According to LAK on r2SCAN geometries, an In atom (neighbours O at 2.07, 2.11, 2.13, 2.20, 2.39 and 2.40 Å; nearest metal Zn at 2.84 Å; 5.5 Å from the defect) at an O vacancy with one H 2.8 Å away (charge 0; as H on metal; the missing O was bonded to 1 Ga and 3 Zn; the metals nearest to the vacant site are Zn at 1.9 Å, In at 2.2 Å, Zn at 2.6 Å, Zn at 2.7 Å and Zn at 3.1 Å) in melt-quenched amorphous InGaZnO4 (quench rate 3 K/ps) (remark: not checked against measurements; a learned potential made the glass; it may ionize in a larger cell; the isotropic part lacks core polarization; this form is never the stable one in HSE06) has an isotropic part of the ¹¹⁵In hyperfine tensor of 62.6 MHz, a smallest-magnitude principal value of the ¹¹⁵In hyperfine tensor of 60.7 MHz, a principal value of A(¹¹⁵In) with the second-largest magnitude of 60.8 MHz and a largest-magnitude principal value of the ¹¹⁵In hyperfine tensor of 66.2 MHz.
According to r2SCAN, an In atom (neighbours O at 2.05, 2.06, 2.12, 2.22 and 2.22 Å; nearest metal Zn at 3.11 Å; 2.44 Å from the defect) at an O vacancy with one H 2.8 Å away (charge 0; as H on metal; the missing O was bonded to 2 In and 1 Ga; the metals nearest to the vacant site are Ga at 1.8 Å, Ga at 2.3 Å, In at 2.4 Å, Zn at 2.5 Å and In at 2.9 Å) in amorphous mixed oxide of indium, gallium and zinc in the atomic proportions 4:2:3 (remark: not checked against measurements; a learned potential made the glass; it may ionize in a larger cell; this method's Ga and In couplings were 30 to 70% too small in two measured radicals; the isotropic part lacks core polarization; this form is never the stable one in HSE06) has an isotropic part of the ¹¹⁵In hyperfine tensor of -35.6 MHz, a smallest-magnitude principal value of the ¹¹⁵In hyperfine tensor of -32.3 MHz, a principal value of A(¹¹⁵In) with the second-largest magnitude of -36.6 MHz and a largest-magnitude principal value of the ¹¹⁵In hyperfine tensor of -38.1 MHz.
At the HSE06 on r2SCAN geometries level, the metal with the most spin at an O vacancy holding one H (charge 0; with one electron trapped on metals) in amorphous mixed oxide of indium, gallium and zinc in the atomic proportions 2:1:1 (remark: not checked against measurements; a learned potential made the glass; this method's Ga and In couplings were 30 to 70% too small in two measured radicals; the isotropic part lacks core polarization; such forms are almost never the stable ones; most sites may ionize in a larger cell) shows an isotropic ¹¹⁵In hyperfine coupling, mean over 7 sites where that is In of 3699 MHz, a lowest ¹¹⁵In Fermi contact hyperfine coupling over 7 sites where the metal in question is In of 1705 MHz, a maximum ¹¹⁵In a_iso across the 7 sites where that metal is indium of 7746 MHz and a site-to-site 1σ variation in the isotropic hyperfine coupling of ¹¹⁵In over the 7 sites where that is In of 2219 MHz.
According to HSE06 on r2SCAN geometries, an In atom (neighbours O at 2.06, 2.14, 2.16, 2.18, 2.29 and 2.42 Å; nearest metal Ga at 3.08 Å; 3.84 Å from the defect) at an O vacancy holding one H (charge 0; as H on metal; the missing O was bonded to 2 In, 1 Ga and 1 Zn; nearest metals In at 2.0 Å, Zn at 2.2 Å, Ga at 2.4 Å, In at 2.9 Å and Ga at 3.5 Å) in amorphous mixed oxide of indium, gallium and zinc in the atomic proportions 2:3:1 (remark: not checked against measurements; a learned potential made the glass; it may ionize in a larger cell; this method's Ga and In couplings were 30 to 70% too small in two measured radicals; the isotropic part lacks core polarization; this form is never the stable one in HSE06) has an isotropic part of the ¹¹⁵In hyperfine tensor of 41.9 MHz, a smallest-magnitude principal value of the ¹¹⁵In hyperfine tensor of 38.1 MHz, a principal value of A(¹¹⁵In) with the second-largest magnitude of 38.5 MHz and a largest-magnitude principal value of the ¹¹⁵In hyperfine tensor of 48.9 MHz.
According to LAK on r2SCAN geometries, an In atom (neighbours O at 2.10, 2.11, 2.12, 2.39 and 2.48 Å; nearest metal Ga at 2.92 Å; 2.01 Å from the defect) at an O vacancy with one H 4.0 Å away (charge 0; as H on metal; the missing O was bonded to 2 In and 2 Zn; the metals nearest to the vacant site are Ga at 1.8 Å, In at 2.0 Å, Zn at 2.1 Å, Zn at 2.8 Å and Zn at 3.3 Å) in amorphous mixed oxide of indium, gallium and zinc in the atomic proportions 1:1:2 (remark: not checked against measurements; a learned potential made the glass; the isotropic part lacks core polarization; this form is never the stable one in HSE06) has an isotropic part of the ¹¹⁵In hyperfine tensor of 572 MHz, a smallest-magnitude principal value of the ¹¹⁵In hyperfine tensor of 539 MHz, a principal value of A(¹¹⁵In) with the second-largest magnitude of 543 MHz and a largest-magnitude principal value of the ¹¹⁵In hyperfine tensor of 633 MHz.